{"formula": "otherwise clean Ge(001)-2×1", "case": "reaction BCl* → B* + Cl* (decomposition of an adsorbed fragment; the group's Cl moves to a surface Ge atom that is bonded to its site) bridging neighbouring atoms of two dimers in one row (Ge and Ge), 2.56 nm² cell", "xc": "transition-state theory on r2SCAN+rVV10", "remark": "this method missed its lab check on barriers; the reference surface relaxed to a lower form; the surface rearranged as it relaxed", "log k (base 10, s⁻¹), 300 °C": -0.2, "log k (base 10, s⁻¹), 400 °C": 1.7, "log k (base 10, s⁻¹), 500 °C": 3.1}
{"formula": "otherwise clean GaAs(110)", "case": "reaction H* + H* → H2(g) (recombinative desorption) at two bonded surface atoms (Al-H and As-H), 1.35 nm² cell", "xc": "transition-state theory on HSE06-D3(BJ)//r2SCAN+rVV10", "remark": "r2SCAN+rVV10 missed its lab check on barriers; a higher saddle may lie on the way", "log k (base 10, s⁻¹), 400 °C": 3.7, "log k (base 10, s⁻¹), 550 °C": 5.4, "log k (base 10, s⁻¹), 700 °C": 6.6}
{"formula": "α-cristobalite SiO2(101) with 4.9 single silanols per nm²", "case": "reaction O-SiMe(OMe)2* + H2O → O-SiMe(OH)(OMe)* + MeOH (co-reactant's ligand exchange; following O-H* + SiMe(OMe)3 → O-SiMe(OMe)2* + MeOH; the grafted Si is bonded to one O of the surface), 1.63 nm² cell", "xc": "transition-state theory on rev-vdW-DF2//r2SCAN+rVV10", "remark": "r2SCAN+rVV10 missed its lab check on barriers; a higher saddle may lie on the way", "base-10 logarithm of the forward reaction rate constant (s⁻¹) from the adsorbed complex at 300 °C": 1.9, "base-10 logarithm of the forward reaction rate constant (s⁻¹) from the adsorbed complex at 400 °C": 3.2}
{"formula": "a-Si₃N₄ with 4.3 NH₂/nm² and 4.3 NH/nm²", "case": "etch step (*N)2SiF2 + HF(g) → (*N)SiF3 + *NH (HF breaking the Si-N back bond; once the site has reacted with 1 HF), 1.16 nm² slab cell, reaction at the Si with starting bonds of 1.59 and 1.61 Å to F and 1.73 and 1.75 Å to N, of which the 1.73 Å one is cleaved", "xc": "transition-state theory on rev-vdW-DF2//r2SCAN+rVV10", "remark": "r2SCAN+rVV10 missed its lab check on barriers; a proton is already shared or passed in the adsorbed state; its edge-sharing tetrahedra may be unusually reactive; one patch of a glass that a learned potential made; one site of one small amorphous model; the surface is metastable, as it has a lower form", "log10 k (k in s⁻¹, reaction from the adsorbed state, 25 °C)": -11.1, "log10 k (k in s⁻¹, reaction from the adsorbed state, 250 °C)": -0.7, "log10 k (k in s⁻¹, reaction from the adsorbed state, 600 °C)": 4.8}
{"formula": "otherwise clean AlAs(110)", "case": "reaction CH3* + H* → CH4(g) (recombinative desorption) at two bonded surface atoms (Al-CH3 and As-H), 1.36 nm² cell", "xc": "transition-state theory on r2SCAN+rVV10", "remark": "this method missed its lab check on barriers; a higher saddle may lie on the way", "log10 of the first-order rate constant for barrier crossing in 1/s at 400 °C": 3.1, "log10 of the first-order rate constant for barrier crossing in 1/s at 550 °C": 4.8, "log10 of the first-order rate constant for barrier crossing in 1/s at 700 °C": 6.1}
{"formula": "hydroxylated m-HfO₂(1̄11) slab carrying 2.3 terminal OH and 2.3 bridging OH groups per square nanometre", "case": "reaction O-H* + ZnCl2 → O-ZnCl* + HCl (first ligand exchange), simulation box cross-sectional area: 1.31 nm2", "xc": "transition-state theory on rev-vdW-DF2//r2SCAN+rVV10", "remark": "r2SCAN+rVV10 missed its lab check on barriers; the products lie above the transition state", "base-10 logarithm of the forward reaction rate constant (s⁻¹) from the adsorbed complex at 100 °C": -13.8, "base-10 logarithm of the forward reaction rate constant (s⁻¹) from the adsorbed complex at 200 °C": -8.0, "base-10 logarithm of the forward reaction rate constant (s⁻¹) from the adsorbed complex at 300 °C": -4.2, "base-10 logarithm of the forward reaction rate constant (s⁻¹) from the adsorbed complex at 400 °C": -1.5}
{"formula": "otherwise H-passivated Si(001)-2×1 surface", "case": "reaction Ge2H5* → GeH* + GeH4(g) (elimination from an adsorbed fragment; the group's GeH3 leaves with one of its own H atoms) at the two atoms of one dimer (Ge-Ge2H5 and Ge-H), slab model with a 2.36 nm² lateral cell", "xc": "transition-state theory on ωB97M-V//r2SCAN+rVV10 with a CCSD(T) cluster correction", "remark": "not checked against measurements; the products lie above the transition state", "log10 of the rate coefficient in s⁻¹ for crossing the barrier from the path's starting point at 400 °C": 1.1, "log10 of the rate coefficient in s⁻¹ for crossing the barrier from the path's starting point at 600 °C": 3.8, "log10 of the rate coefficient in s⁻¹ for crossing the barrier from the path's starting point at 800 °C": 5.6, "log10 of the rate coefficient in s⁻¹ for crossing the barrier from the path's starting point at 1000 °C": 6.8}
{"formula": "3C-SiC(001)-2×1 with the rest of the surface covered by H", "case": "reaction SiH2(g) + CH3* → CH2(SiH3)* (insertion in a surface bond) at a surface Si atom, neighbouring Si atom carrying H, lateral cell area 1.52 nm²", "xc": "transition-state theory on HSE06-D3(BJ)//r2SCAN+rVV10", "remark": "not checked against measurements", "log10 of the surface reaction rate constant in s⁻¹, starting from the adsorbed state, at 1100 °C": 10.1}
{"formula": "otherwise clean GaN(112̄0) surface", "case": "reaction N2H4(g) + C2H5* → N2H3* + C2H6(g) (exchange with a surface group; the molecule's H atom bonds to the surface group's C atom, and the rest of the molecule stays on the surface) at a surface Ga atom, neighbouring N atom carrying H, lateral cell area 1.14 nm²", "xc": "transition-state theory on RPBE//r2SCAN+rVV10", "remark": "not checked against measurements", "log10 of the surface reaction rate constant in s⁻¹, starting from the adsorbed state, at 700 °C": 4.9, "log10 of the surface reaction rate constant in s⁻¹, starting from the adsorbed state, at 900 °C": 6.3, "log10 of the surface reaction rate constant in s⁻¹, starting from the adsorbed state, at 1100 °C": 7.4}
{"formula": "F-terminated Si(100)-(2×1) (one F per dimer atom)", "case": "etch step (*Si)2(*SiF)SiF + HF(g) → (*Si)2SiF2 + *SiHF (HF breaking the Si-Si dimer bond; biaxially strained by +2%), simulation box with 1.23 nm² in-plane area", "xc": "transition-state theory on HSE06-D3(BJ)//r2SCAN+rVV10", "remark": "r2SCAN+rVV10 missed its lab check on barriers", "log10 k (k in s⁻¹, reaction from the adsorbed state, 25 °C)": -13.1, "log10 k (k in s⁻¹, reaction from the adsorbed state, 250 °C)": -2.2, "log10 k (k in s⁻¹, reaction from the adsorbed state, 600 °C)": 3.7}
{"formula": "adsorbate-free GaAs(111)A in its (2×2) phase", "case": "reaction PH2C(CH3)3(g) → PHC(CH3)3* + H* (dissociative adsorption; PHC(CH3)3 goes to the Ga atom and H to the As atom) at two bonded surface atoms (bare Ga and bare As), slab model with a 1.66 nm² lateral cell", "xc": "transition-state theory on r2SCAN+rVV10", "remark": "this method missed its lab check on barriers", "log10 of the surface reaction rate constant in s⁻¹, starting from the adsorbed state, at 400 °C": 3.3, "log10 of the surface reaction rate constant in s⁻¹, starting from the adsorbed state, at 550 °C": 5.1, "log10 of the surface reaction rate constant in s⁻¹, starting from the adsorbed state, at 700 °C": 6.3}
{"formula": "hydroxylated anatase TiO2(001), with 4.7 terminal OH per nm²", "case": "reaction O-Ti(OEt)3* + H2O → O-Ti(OH)(OEt)2* + EtOH (co-reactant's ligand exchange; following O-H* + Ti(OEt)4 → O-Ti(OEt)3* + EtOH; the grafted Ti is bonded to one O and one OH of the surface), 1.28 nm² cell", "xc": "transition-state theory on rev-vdW-DF2//r2SCAN+rVV10", "remark": "r2SCAN+rVV10 missed its lab check on barriers; the products lie above the transition state", "log10 of the surface reaction rate constant in s⁻¹, starting from the adsorbed state, at 300 °C": 8.9, "log10 of the surface reaction rate constant in s⁻¹, starting from the adsorbed state, at 400 °C": 9.6}